DFT results

With diffusion Monte Carlo on cohesion (with LDA's fixed nodes, against r2SCAN), we obtain for Li4(OH)3Br (P21/m) a correction by diffusion Monte Carlo to the cohesive energy of 0.09 eV per atom.

With r2SCAN+U, we obtain for O7Sc2V2 (C2/m) a density of 3.60 g/cm³ and an energy above competing phases of 17 meV/atom.